DFT-r2SCAN gives Nb2Ba4O9 [P321, trigonal] a net moment of 0.00 μB/atom.
DFT-r2SCAN predicts that TiPt2O6 [Pbcn, orthorhombic] has a net moment of 0.00 μB/atom.
DFT-r2SCAN gives Ti2Ca3O7 [Cmc2_1, orthorhombic] a net moment of 0.00 μB/atom.
DFT-PBEsol predicts that ZnIr2Ti3C [Fd-3m, cubic] has a net moment of 0.00 μB/atom.
rev-vdW-DF2 predicts that Ru2TaH [Immm, orthorhombic] has a net moment of 0.00 μB/atom.
DFT-r2SCAN gives NaSiAsTe [Pca21] a net moment of 0.00 μB/atom.
DFT-r2SCAN gives Ga8NiCo [I4/mmm, tetragonal] a net moment of 0.00 μB/atom.
r²SCAN+rVV10 gives InY3Te2 [Immm, orthorhombic] a net moment of 0.00 μB/atom.
rev-vdW-DF2 predicts that Bi3Ca2Na [P-62m, hexagonal] has a net moment of 0.00 μB/atom.
DFT-r2SCAN gives Tc2TiSe [P4/nmm, tetragonal] a net moment of 0.00 μB/atom.
r²SCAN+U gives NiBr2O6 [P3, trigonal] (remark: the magnetic order is undecided) a net moment of 0.22 μB/atom.
DFT-PBEsol predicts that Ca3CdO [Pm-3m] has a net moment of 0.00 μB/atom.
DFT-r2SCAN predicts that Al3Ru6Fe2Li [Immm, orthorhombic] has a net moment of 0.00 μB/atom.
DFT-r2SCAN predicts that NiBaO3 [Pnma, orthorhombic] has a net moment of 0.00 μB/atom.
DFT-r2SCAN predicts that Hf6CN [P-31c, trigonal] has a net moment of 0.00 μB/atom.
DFT-r2SCAN predicts that WLi2O4 [P2/c, monoclinic] has a net moment of 0.00 μB/atom.
DFT-r2SCAN gives CuPo [P-3m1, trigonal] a net moment of 0.00 μB/atom.
DFT-r2SCAN gives CaLiO [P4_2/mmc, tetragonal] a net moment of 0.28 μB/atom.
r²SCAN+D4 gives W2Si3As3S4 [P312, trigonal] a net moment of 0.00 μB/atom.
DFT-r2SCAN predicts that GaNi14As [P4/mmm, tetragonal] (remark: the magnetic order is undecided) has a net moment of 0.50 μB/atom.
DFT-r2SCAN predicts that TaLiO3 [Pnna, orthorhombic] has a net moment of 0.00 μB/atom.
DFT-r2SCAN gives Al10Fe21Ta9 [P4/m, tetragonal] (remark: the magnetic order is undecided) a net moment of 0.07 μB/atom.
DFT-r2SCAN gives CrVB2 [Amm2, orthorhombic] a net moment of 0.00 μB/atom.
DFT-r2SCAN predicts that CsK3O [Pnma] has a net moment of 0.00 μB/atom.